Computed values

With r2SCAN+rVV10, we obtain for isolated titanium adatom on an unsupported 2H-MoTe2 monolayer (remark: the same atoms are lower as another defect; such values missed their lab check) a transition level above valence band (+2/+1) of -0.13 eV, a transition level below conduction band (+2/+1) of 1.31 eV, a transition level relative to the vacuum level (+2/+1) of -5.21 eV, a transition level above valence band (+1/0) of 0.70 eV, a transition level below conduction band (+1/0) of 0.48 eV and a transition level relative to the vacuum level (+1/0) of -4.38 eV. With DFT-r2SCAN, we obtain for an O atom (bonded to 1 In and 3 Ga; to 1 In and 2 Ga without the defect; 3.09 Å from the defect) at interstitial H (charge -1; as H on metal; nearest metals Ga at 1.6 Å, In at 2.5 Å, In at 2.7 Å, Ga at 3.2 Å and Ga at 3.3 Å) in amorphous In-Ga-Zn oxide (In:Ga:Zn = 3:2:1) (remark: such values missed their lab check; a learned potential made the glass; usually not the lowest form at this charge; includes a lasting rearrangement of the glass) a quadrupole coupling C_Q of ¹⁷O of -2.89 MHz and a field-gradient asymmetry η of 0.20. With ωB97M-V//ωB97X-D3(BJ), we obtain for the gas-phase dissociative electron attachment e⁻ + PhNMe2 → C8H10N (SMILES [CH2]N(C)c1ccccc1) + H⁻ (parent molecule: N,N-dimethylaniline) (remark: not checked against measurements) a thermochemical threshold energy at 0 K of 3.04 eV. Calculations on a free-standing [0001] NW (diameter 0.45 nm) of Co (cobalt metal) (P63/mmc) (6-atom repeat unit) with RPBE on rescaled PBEsol geometries yield a density of states at the Fermi level of 2.40 states/(eV atom). With HSE06-D3(BJ)//r2SCAN+rVV10, we obtain for the reaction O-H* + RuO4 → O-RuO3(OH)* at a full inhibitor layer of butyltrihydroxysilane (bound by Si(nBu)(OH)3 + H* → SiC4H11O2* + H2O; 2.8 per nm²) on amorphous SiO2 surface with an OH density of 4.1 nm⁻² (1.45 nm² surface unit cell) (remark: not checked against measurements; one patch of a glass that a learned potential made; the slab has a lower form) a transition-state energy (relative to the separated reactants) of 1.21 eV, an activation barrier (from the adsorbed state) of 1.70 eV, a shift of the transition-state energy by the inhibitor (inhibited less uninhibited surface, each at its best site) of 0.41 eV and a reaction energy (from the separated reactants to the adsorbed products) of 1.02 eV. With optB86b-vdW on r2SCAN geometries, we obtain for a Pt atom occupying a Ti lattice site in TiC (titanium(IV) carbide) (Fm-3m) (rich limits from the elemental reference phases or the onset of spontaneous vacancy formation, neglecting secondary compound phases) (remark: not checked against measurements) a solution energy (Ti-rich, Pt from bulk Pt) of 3.54 eV and a solution energy (C-rich, Pt from bulk Pt) of 2.68 eV. Calculations on the initial uptake of (benzene)(1,3-cyclohexadiene)ruthenium after the inhibitor acetylacetone (enol) (100 Pa; a layer with a one-molecule gap in each cell wherever it stays) on bare Ru(0001) versus methylated amorphous SiO2 (a model of SiOCH), with 2.8 Si-CH3 and 1.4 OH per nm² (precursor at 10 Pa) with transition-state theory on rev-vdW-DF2//r2SCAN+rVV10 (no better than guessing on published processes) (remark: this method missed its lab check on sticking probabilities; first steps on ideal surfaces, not a film's selectivity; one patch of a glass that a learned potential made; the limits are for a further step that takes 1 s or no time; the slab may have a lower form; this approach missed its lab check on selectivity; uptake on Ru(0001) is rough; uptake on SiOCH may be too low) yield a lower limit of log10 of the uptake rate on Ru(0001) over that on SiOCH (150 °C) of 6.7, a lower limit of log10 of the uptake rate on Ru(0001) over that on SiOCH (250 °C) of 3.8, a lower limit of log10 of the uptake rate on Ru(0001) over that on SiOCH (350 °C) of 3.4, a upper limit of log10 of the uptake rate on Ru(0001) over that on SiOCH (150 °C) of 14.4, a upper limit of log10 of the uptake rate on Ru(0001) over that on SiOCH (250 °C) of 15.4 and a upper limit of log10 of the uptake rate on Ru(0001) over that on SiOCH (350 °C) of 16.1. Calculations on the reaction [C4H10O3P]* + HfCl4 → Cl* + [C4H10O3P]HfCl3* at a full inhibitor layer of butylphosphonic acid (bound by BuPO3H2 → PC4H10O3* + ½ H2; 5.4 per nm²) on bare Cu(111) (1.48 nm² cell, gas at 10 Pa) with transition-state theory on optB88-vdW//r2SCAN+rVV10 (remark: not checked against measurements; a higher saddle may lie on the way; an inhibitor lifts off the surface, over an unknown barrier; from a constrained structure, not a true saddle; includes a rearrangement of the surface; the product can fall back, so it assumes a further step that takes 1 s; the top may be a constrained point on the way into the layer; with estimated vibrations) yield a log10 of the net rate per site in s⁻¹, ignoring competing reactions (150 °C) of -13.2, a log10 of the net rate per site in s⁻¹, ignoring competing reactions (250 °C) of -13.1 and a log10 of the net rate per site in s⁻¹, ignoring competing reactions (350 °C) of -13.1.